compound & symmetry & system & functional & workfunction [eV] \\
\hline
zirconium copper germanide Zr$_2$CuGe$_4$ & Cmcm & (001) face, 7.5 Å film & DFT-PBEsol & 4.25 \\
lanthanum yttrium copper silicide LaYCu$_2$Si$_2$ & - & (11$\bar{2}$0)-cut slab, about 8 Å thick (on the ordered crystal's own axes), with Ni for the outermost Cu & DFT-r2SCAN & 3.50 \\